DFT (PBEsol) run on α-cristobalite SiO2(101) with 4.9 single silanols per nm², band of the Si-O stretch of OH bonded to Al and Si (one mode per cell) at the reacting site after the step O-SiMe3* + AlMe2(OiPr) → O-AlMe(OiPr)* + SiMe4 (earlier: SiMe3(NMe2) binds at O-H and loses NMe2 as HNMe2), 1.6 nm² cell (remark: such values missed their lab check in r2SCAN+rVV10; the product may have lower forms; less sure, as it couples to atoms that were held) finished: harmonic frequency ω = 798 1/cm